Simulation summary

r²SCAN gives ZrLaSbO$_6$ (space group P312) (at 600 K) a phonon thermal conductivity along the a axis of 3.0 W/(m·K), a lattice thermal conductivity along the b axis of 3.0 W/(m·K) and a κ$_L$ along c of 2.3 W/(m·K).
HSE06+SOC predicts that electron transport in AsSeS (space group P2$_1$) has a highest power factor normalised by the relaxation time at 300 K of 12 ×10¹⁰ W/(m K² s), a highest power factor normalised by the relaxation time at 600 K of 26 ×10¹⁰ W/(m K² s) and a highest power factor normalised by the relaxation time at 900 K of 33 ×10¹⁰ W/(m K² s).
r²SCAN predicts that Sr2PdSn2O8 (space group C2/m) has a √⟨u_a²⟩ of Sr at 298 K of 0.078 angstrom, a u$_{rms}$(Sr) along b at 298 K of 0.081 angstrom, a root-mean-square displacement of strontium along the c axis at 298 K of 0.089 angstrom, a √⟨u_a²⟩ of Pd at 298 K of 0.066 angstrom, a u$_{rms}$(Pd) along b at 298 K of 0.063 angstrom and a root-mean-square displacement of palladium along the c axis at 298 K of 0.055 angstrom.
r²SCAN predicts that HgCu$_2$SiSeS$_3$ (space group Cm) (remark: without LO-TO splitting) has a highest-frequency Γ mode without LO–TO splitting of 492 cm⁻¹.
r²SCAN predicts that RhScSr$_3$O$_6$ (space group R$\bar{3}$c) has a Fröhlich polaron constant α of conduction electrons of 6.34, an α$_h$ of 3.64, a stabilisation energy of the hole polaron of 211 meV, an effective mass of the hole polaron of 5.3 mₑ and a mean LO phonon frequency ω$_{LO}$ of 56 meV.
r²SCAN gives Ba5Ta4O15 (space group P-3m1) (at 300 K) a heat-carrier mean free path (median) of 13 nm, a median group velocity v$_g$ of the heat carriers of 2.4 km s⁻¹ and a κ-weighted median phonon relaxation time of 6.4 ps.
r2SCAN+SOC gives holes in Mg3Sb2 (space group P-3m1) (remark: The undoped crystal's own electrons and holes change the coefficient by 10 μV/K or more up to 10¹⁸ per cm³ at 600 K and up to 10¹⁹ at 900 K, and the second set's often at heavier doping and lower temperature too. Those values, of which some even have their sign reversed, hang on the gap, and on giving electrons and holes the same relaxation time. r2SCAN usually makes a gap too narrow. HSE06 gives these bands a gap of 0.48 eV) a Seebeck coefficient α for a doping density of 1e+18/cm³ at 900 K of -112 μV K⁻¹, a Seebeck coefficient α for a doping density of 1e+19/cm³ at 900 K of 193 μV K⁻¹, a Seebeck coefficient α for a doping density of 1e+20/cm³ at 900 K of 167 μV K⁻¹ and a Seebeck coefficient α for a doping density of 1e+21/cm³ at 900 K of 81 μV K⁻¹.
r2SCAN+SOC predicts that electron transport in Ca$_3$TeS$_2$ (space group P$\bar{3}$m1) has a highest power factor normalised by the relaxation time at 300 K of 11 ×10¹⁰ W/(m K² s), a highest power factor normalised by the relaxation time at 600 K of 30 ×10¹⁰ W/(m K² s) and a highest power factor normalised by the relaxation time at 900 K of 51 ×10¹⁰ W/(m K² s).